Computed values

CH3CH2I adsorbed on Rh(111) with a precoverage of 9.9 CO nm⁻², in-plane cell area 1.01 nm² / rev-vdW-DF2 / q_ads (Bader) 0.52 e / change in surface work function after adsorption -1.20 eV / highest harmonic wavenumber of the adsorbate 3093 cm⁻¹
CHOH adsorbed on the (211) face of iridium already covered with 1.6 cyclopentadienyl ligands per square nanometer, in-plane cell area 1.82 nm² / rev-vdW-DF2 / q_ads (Bader) -0.17 e / change in surface work function after adsorption 0.04 eV / highest harmonic wavenumber of the adsorbate 3289 cm⁻¹
SiBrCl2(ads) on HfSi(210) (Si-term., b < c < a) / rev-vdW-DF2 (remark: some starts fell apart, so it may be short-lived) / q_ads (Bader) -0.81 e / work function shift on adsorption at 1 adsorbate per 1.07 nm² 0.51 eV / highest harmonic wavenumber of the adsorbate 490 cm⁻¹
MoO2Cl2 on fluorinated tetragonal (anatase) TiO2(001) with terminal F at 4.7 nm⁻², 0.78 intact molecules per nm² / r2SCAN+rVV10 (remark: the real surface's reconstruction is left out) / adsorbate net charge from Bader analysis -0.05 e / ΔE_vac on adsorption -0.28 eV
MeOH adsorbed on α-cristobalite SiO2(101) with 4.9 Si-H per nm², 0.61 intact molecules per nm² / r2SCAN+rVV10 / adsorbate net charge from Bader analysis -0.01 e / ΔE_vac on adsorption -0.03 eV
Si(OEt)4 adsorbed on bare monoclinic HfO2(001), 0.95 intact molecules per nm² / r2SCAN+rVV10 (remark: partly dissociated, with a bond stretched by over 18%; the surface is metastable, as it has a lower form; at best metastable, as a reacted form is lower in r2SCAN+rVV10) / adsorbate net charge from Bader analysis 0.11 e / ΔE_vac on adsorption -1.14 eV
Si2H6 adsorbed on the silicon-terminated (112) face of tetragonal MoSi2 already covered with 6.5 bromine atoms per square nanometer, in-plane cell area 1.24 nm² / rev-vdW-DF2 (remark: the surface itself rearranges; the layer has a lower arrangement that the search missed) / q_ads (Bader) 0.00 e / change in surface work function after adsorption -0.01 eV / highest harmonic wavenumber of the adsorbate 2162 cm⁻¹
CH3CHI adsorbed on Ru(0001) precovered with 5.9 CH3 per nm², 1.02 nm² cell / rev-vdW-DF2 (remark: an adsorbed state may be short-lived) / q_ads (Bader) -0.14 e / change in surface work function after adsorption 0.03 eV / highest harmonic wavenumber of the adsorbate 3020 cm⁻¹
CHCHCH adsorbed on Al/Cu-terminated η2-CuAl (001) (b < c < a axis convention) / rev-vdW-DF2 / q_ads (Bader) -1.85 e / work function shift on adsorption at 1 adsorbate per 1.23 nm² -0.09 eV / highest harmonic wavenumber of the adsorbate 2985 cm⁻¹
TiF adsorbed on Al-terminated γ-TiAl(110) precovered with 17.5 Al per nm², in-plane cell area 1.37 nm² / rev-vdW-DF2 / q_ads (Bader) 0.47 e / change in surface work function after adsorption 0.35 eV / highest harmonic wavenumber of the adsorbate 684 cm⁻¹
CH3 adsorbed on Ni-terminated δ-Ni2Si(100) (axes b < a < c) precovered with 7.6 CH3 per nm², in-plane cell area 1.05 nm² / rev-vdW-DF2 (remark: the layer rearranges into a higher form than its reference, and a lower one may exist; the search may have missed a lower arrangement of the layer) / q_ads (Bader) -0.58 e / change in surface work function after adsorption 0.11 eV / highest harmonic wavenumber of the adsorbate 3056 cm⁻¹
SiMe3(NMe2) adsorbed on fluorinated α-Al2O3(1-102), with 8.2 terminal F and 8.2 bridging F per nm², 0.82 intact molecules per nm² / r2SCAN+rVV10 (remark: the surface is metastable, as it has a lower form; a bond of the surface opens) / adsorbate net charge from Bader analysis 0.12 e / ΔE_vac on adsorption -3.65 eV
SiHCl3 adsorption complex on clean Ti(0001), 0.84 intact molecules per nm² / r2SCAN+rVV10 (remark: the slab's magnetism is unchecked; the slab's magnetism is probably much exaggerated; at best metastable, as a reacted form is lower in r2SCAN+rVV10; some Bader basins are ill defined) / adsorbate net charge from Bader analysis -0.19 e
CH3CH(CH3)NH on the Co/Si-terminated (110) surface of CoSi2 / rev-vdW-DF2 / q_ads (Bader) -0.77 e / work function shift on adsorption at 1 adsorbate per 1.21 nm² -0.70 eV / highest harmonic wavenumber of the adsorbate 3253 cm⁻¹
ZrBr* on Al-terminated D0₂₃ (tI16) ZrAl3(110) / rev-vdW-DF2 / q_ads (Bader) 0.49 e / work function shift on adsorption at 1 adsorbate per 1.47 nm² 0.54 eV / highest harmonic wavenumber of the adsorbate 281 cm⁻¹
GaEt3 on bare Cu(100), 0.99 intact molecules per nm² / r2SCAN+rVV10 (remark: partly dissociated, with a bond stretched by over 18%) / adsorbate net charge from Bader analysis -0.22 e / Φ(with adsorbate) − Φ(without adsorbate) -0.59 eV
Ru(acac)3 adsorbed on Si0.5Ge0.5(100)-(2×1), with one H on each dimer atom, 0.41 intact molecules per nm² / r2SCAN+rVV10 (remark: one random arrangement of the alloy) / adsorbate net charge from Bader analysis -0.04 e / ΔE_vac on adsorption -0.21 eV / absolute net spin population of the adsorbate from Hirshfeld analysis 1.00 Bohr magnetons
CO on Si-terminated NiSi2(111) with 15.6 preadsorbed Si atoms per nm², in-plane cell area 1.15 nm² / rev-vdW-DF2 / q_ads (Bader) -0.05 e / change in surface work function after adsorption -0.03 eV / highest harmonic wavenumber of the adsorbate 2100 cm⁻¹
HfCp(NMe2)3 adsorbed on hydroxylated bixbyite In2O3(111), with 3.4 bridging OH per nm², 0.56 intact molecules per nm² / r2SCAN+rVV10 (remark: a bond of the surface opens) / adsorbate net charge from Bader analysis 0.09 e / ΔE_vac on adsorption -0.03 eV
Al(CH3)2Cl on Al/Ni-terminated NiAl(110) with 1.2 iPr-amd nm⁻² preadsorbed, 1.64 nm² cell, iPr-amd: N,N'-diisopropylacetamidinate / rev-vdW-DF2 / q_ads (Bader) -0.24 e / change in surface work function after adsorption 0.28 eV / highest harmonic wavenumber of the adsorbate 3020 cm⁻¹
atomic N adsorbed on GaN(10-10), with one F on each top Ga and one H on each top N, coverage 1.01 per nm² / r2SCAN+rVV10 (remark: at best metastable, as a reacted form is lower in r2SCAN+rVV10; a bond of the surface opens) / adsorbate net charge from Bader analysis -0.54 e / ΔE_vac on adsorption 0.41 eV / absolute net spin population of the adsorbate from Hirshfeld analysis 0.70 Bohr magnetons
MoF5* on Si-terminated Mo3Si(110) precovered by CH3* at 5.9 nm⁻², in-plane cell area 1.35 nm² / rev-vdW-DF2 (remark: the layer rearranges into a higher form than its reference, and a lower one may exist) / q_ads (Bader) -1.90 e / change in surface work function after adsorption 0.64 eV / highest harmonic wavenumber of the adsorbate 586 cm⁻¹
SiH3 adsorbed on Si-terminated MnP-type RhSi(011) (axes b < a < c) precovered with 4.4 PF3 per nm², in-plane cell area 1.58 nm² / rev-vdW-DF2 / q_ads (Bader) 0.10 e / change in surface work function after adsorption -0.10 eV / highest harmonic wavenumber of the adsorbate 2200 cm⁻¹
SiH2I2 adsorbed on Si-terminated IrSi(011) (axes b < a < c) precovered with 4.4 PF3 per nm², in-plane cell area 1.57 nm² / rev-vdW-DF2 / q_ads (Bader) 0.06 e / change in surface work function after adsorption -0.08 eV / highest harmonic wavenumber of the adsorbate 2197 cm⁻¹